First-principles data

Q: What does PBEsol give for a sheet of InGaTe2?
A: The energy of formation is -0.26 eV/atom.